Crystal  Space group  Theory  Remark  Result  experiment
Al1 Ca2 O6 Pt1  P21/c  r²SCAN  may be too low, without LO-TO splitting  ω_max 749 cm^-1  -
Co1 N3 Sr3  P63/m  r²SCAN  may be too low, without LO-TO splitting  ω_max 634 cm^-1  -
C2 Eu1 Na1 O6  Pmc21  r²SCAN  has imaginary modes; may be too low, without LO-TO splitting  ω_max 1523 cm^-1  -
Si1 Te4 Zr1  Cmc21  r2SCAN+rVV10  -  ω_max 351 cm^-1; highest LO phonon frequency at Γ 351 cm^-1; phonon band centre 145 cm^-1; Debye temperature from the mean lattice vibrational frequency 279 K; maximum phonon gap width Δω_max 38 cm^-1; vibrational zero-point energy 27.0 meV per atom  -
BaTb2PdO5  P4/mbm  r²SCAN  -  ω_max 712 cm^-1; phonon band centre 279 cm^-1; Debye temperature from the mean lattice vibrational frequency 535 K; maximum phonon gap width Δω_max 125 cm^-1; vibrational zero-point energy 51.9 meV per atom; mass-specific isochoric heat capacity at 298 K 0.292 kJ/(kg K)  -
MgS  P63mc  r²SCAN  -  ω_max 434 cm^-1; highest LO phonon frequency at Γ 434 cm^-1; phonon band centre 249 cm^-1; Debye temperature from the mean lattice vibrational frequency 478 K; maximum phonon gap width Δω_max 16 cm^-1; vibrational zero-point energy 46.3 meV per atom  MgS (NaCl type, Fm-3m): zone-centre LO phonon 430 cm⁻¹
Ge2 Mg6 Si1  Immm  r²SCAN  -  ω_max 344 cm^-1; highest LO phonon frequency at Γ 332 cm^-1; phonon band centre 208 cm^-1; Debye temperature from the mean lattice vibrational frequency 399 K; maximum phonon gap width Δω_max 0 cm^-1; vibrational zero-point energy 38.6 meV per atom  -
pyrochlore Lu2Sn2O7  -  r²SCAN  -  ω_max 785 cm^-1; phonon band centre 343 cm^-1; Debye temperature from the mean lattice vibrational frequency 658 K; maximum phonon gap width Δω_max 23 cm^-1; vibrational zero-point energy 63.8 meV per atom; mass-specific isochoric heat capacity at 298 K 0.304 kJ/(kg K)  -
Co1 O14 S2 Tb2 Te2  P-1  r2SCAN+U  -  ω_max 1222 cm^-1; highest LO phonon frequency at Γ 1221 cm^-1; phonon band centre 425 cm^-1; Debye temperature from the mean lattice vibrational frequency 814 K; maximum phonon gap width Δω_max 208 cm^-1; vibrational zero-point energy 79.0 meV per atom  -
YAsS  Pnma  r²SCAN  may be too low, without LO-TO splitting  ω_max 303 cm^-1  -
Ni6O7  P-1  r2SCAN+U  -  ω_max 602 cm^-1; highest LO phonon frequency at Γ 589 cm^-1; phonon band centre 348 cm^-1; Debye temperature from the mean lattice vibrational frequency 667 K; maximum phonon gap width Δω_max 0 cm^-1; vibrational zero-point energy 64.7 meV per atom  -
O3 Tm1 V1  Pnma  r2SCAN+U  -  ω_max 710 cm^-1; highest LO phonon frequency at Γ 710 cm^-1; phonon band centre 351 cm^-1; Debye temperature from the mean lattice vibrational frequency 673 K; maximum phonon gap width Δω_max 79 cm^-1; vibrational zero-point energy 65.3 meV per atom  -
betaII-Li2FeSiO4  -  r2SCAN+U  -  ω_max 990 cm^-1; highest LO phonon frequency at Γ 990 cm^-1; phonon band centre 450 cm^-1; Debye temperature from the mean lattice vibrational frequency 863 K; maximum phonon gap width Δω_max 172 cm^-1; vibrational zero-point energy 83.7 meV per atom  -
ThCN  C2/m  r²SCAN  -  ω_max 1896 cm^-1; phonon band centre 364 cm^-1; Debye temperature from the mean lattice vibrational frequency 698 K; maximum phonon gap width Δω_max 1281 cm^-1; vibrational zero-point energy 67.7 meV per atom; mass-specific isochoric heat capacity at 298 K 0.231 kJ/(kg K)  -
Fe3 O14 P4 Sr1  P21/c  r2SCAN+U  -  ω_max 1224 cm^-1; highest LO phonon frequency at Γ 1224 cm^-1; phonon band centre 480 cm^-1; Debye temperature from the mean lattice vibrational frequency 921 K; maximum phonon gap width Δω_max 179 cm^-1; vibrational zero-point energy 89.3 meV per atom  -
Cr1 P1 Se4  C2/m  r2SCAN+rVV10  -  ω_max 467 cm^-1; highest LO phonon frequency at Γ 467 cm^-1; phonon band centre 195 cm^-1; Debye temperature from the mean lattice vibrational frequency 375 K; maximum phonon gap width Δω_max 103 cm^-1; vibrational zero-point energy 36.4 meV per atom  -